Simulation summary

Calculations on the gas-phase dissociative electron attachment e⁻ + nBuOH → CH3CH2CH2CHOH⁻ + H (parent molecule: 1-butanol) with r2SCAN-D4//ωB97X-D3(BJ) (remark: not checked against measurements) yield a thermodynamic threshold (T = 0 K) of 4.06 eV.

Calculations on gaseous Ni(MeCp)F⁺ (cation of: fluoro(methylcyclopentadienyl)nickel) with ωB97M-V//ωB97X-D3(BJ) (remark: spin-contaminated) yield a spin degeneracy of the electronic ground state of 2.

With rev-vdW-DF2, we obtain for the reaction Ru(Cp)* + H* → Ru* + CpH* on Al-terminated RuAl(100) (remark: this method missed its lab check; the path may rise further; only an estimate, as no saddle converged) an activation barrier from reactants adsorbed at infinite separation of 2.52 eV.

With PBE0-D3(BJ)//ωB97X-D3(BJ), we obtain for electron-impact polar dissociation of W(NO) gas to NO⁻ + W⁺ (remark: not checked against measurements; a ground state's spin is unsure) a thermodynamic threshold (T = 0 K) of 10.69 eV.